{"compound": "orthorhombic In4NP2As", "space_group": "Amm2", "method": "r2SCAN", "lattice constant a [Å]": 4.044, "lattice constant b [Å]": 8.147, "lattice constant c [Å]": 11.46}
{"compound": "tetragonal Ti2Ta2NbRu5", "space_group": "P4/mmm", "method": "r2SCAN", "density of states within about 0.4 eV of the Fermi level [states/eV per atom]": 0.540}
{"compound": "cubic RhNiZn2", "space_group": "Fm-3m", "system": "(110)-oriented surface, thickness t = 6.2 Å", "method": "LDA", "density of states within about 0.2 eV of the Fermi level [states/eV per atom]": 0.642}
{"compound": "tetragonal Mg5GaSn", "space_group": "P4/mmm", "system": "Hg-for-Ga substitution, substituted fraction x = 1/8", "method": "vdW-DF2", "remark": "doubtful", "density of states within about 0.4 eV of the Fermi level [states/eV per atom]": 0.288}
{"compound": "hexagonal Mn5Fe", "space_group": "P-6m2", "method": "PBEsol", "volume [Å³ per atom]": 10.3}
{"compound": "MgPb7Se8", "space_group": "P-1", "system": "neutral Cu interstitial, 32-atom cell", "method": "HSE06", "calculated widest gap near the Fermi level [eV]": 0.900, "calculated gap between filled and empty levels [eV]": 0.000}
{"compound": "orthorhombic K3F2Br", "space_group": "Immm", "system": "(100)-oriented surface, thickness t = 6.4 Å", "method": "r2SCAN", "calculated band gap [eV]": 3.94}
{"compound": "tetragonal RhPt2Zn", "space_group": "I4/mmm", "system": "(100)-oriented surface, thickness t = 3.8 Å", "method": "HSE06", "density of states within about 0.2 eV of the Fermi level [states/eV per atom]": 0.421, "spin polarisation near the Fermi level [%]": -29.10, "largest spin moment on one atom [μB]": 0.854}
{"compound": "monoclinic LaY2BiTe2", "space_group": "C2/m", "method": "PBEsol", "volume [Å³ per atom]": 30.4}
{"compound": "Cd4Zn4S7Se", "space_group": "P3m1", "system": "Ga substituting for Zn (site 3 of 4), 1 in 12", "method": "r2SCAN", "lattice constant a [Å]": 4.008, "lattice constant c [Å]": 26.46, "mean distance from the doped site to its 4 nearest neighbours [Å]": 2.436, "change in volume per atom [%]": 0.885}
{"compound": "trigonal IrCu3Al6", "space_group": "P3m1", "system": "(11-20)-oriented surface, thickness t = 8.3 Å", "method": "r2SCAN", "density of states within about 0.2 eV of the Fermi level [states/eV per atom]": 0.253}
{"compound": "ZrV2Te6", "system": "Bi substituting for Te (next to 2 V and 1 Zr) in a sheet, 1 in 18", "method": "r2SCAN+D3(BJ)-ATM", "density of states within about 0.4 eV of the Fermi level [states/eV per atom]": 0.446, "spin polarisation near the Fermi level [%]": 44.10, "largest spin moment on one atom [μB]": 1.986}